crystal; system; functional; remark; free-surface segregation energy from its most stable form, which pushes one Co off its site into an interstice, in bulk CoSi2 (negative if bound) (solute on the graphene fracture surface) [eV]
interstitial C at the coincidence interface of Si-terminated CoSi2(111) with two sheets of graphene; one solute atom in 1.10 nm², cells matched 3:7 at the surfaces, in-plane twist 10.9°, graphene strains 0.1% and 0.1%; r2SCAN+rVV10; "not checked against measurements; an idealized interface, with no sites tried inside the graphene; it's nearly two separate defects in one place; on the faces it's nearly two separate defects"; 4.32